Q: What does PBE give for Li3PS4 (I-43m)?
A: The volume per atom is 18.0 Å³/atom.

Q: What does PBEsol give for LaCuSnS3 (No. 59)?
A: The ρ is 5.29 g/cm³.

Task: estimate the r²SCAN result for Na2AgTl (No. 63).
Answer: ρ 5.80 g/cm³, energy relative to competing phases 66 meV atom⁻¹, atomization energy per atom 1.83 eV/atom and electronic density of states at the Fermi level N(EF) 0.40 per eV per atom

Q: What does HSE06 give for tin(II) bromide iodide (No. 62)?
A: The computed smallest valence-to-conduction band separation at the same k-point is 3.07 eV.

Q: What does HSE06 give for Na2LuBiS4 (I-4m2)?
A: The computed smallest valence-to-conduction band separation at the same k-point is 1.50 eV.

Task: estimate the r²SCAN result for CaBi3O4Te2 (No. 38).
Answer: volume per atom 20.9 Å³/atom

Task: estimate the r²SCAN result for Sc2Cu5Al (No. 166).
Answer: formation enthalpy -0.28 eV/atom

Q: What does r²SCAN give for aluminum metaphosphate (No. 155)?
A: The computed energy band gap is 6.83 eV.

Q: What does r²SCAN give for MgBeS2 (No. 122)?
A: The formation enthalpy is -1.39 eV/atom.

Q: What does PBE give for LaMnSbO (No. 129)?
A: The computed energy band gap is 0.33 eV.

Q: What does HSE06 give for NaCaBi (F-43m)?
A: The computed smallest valence-to-conduction band separation at the same k-point is 1.62 eV.

Task: estimate the r²SCAN result for CaNi2Si2 (No. 129).
Answer: net magnetization 0.00 μB per atom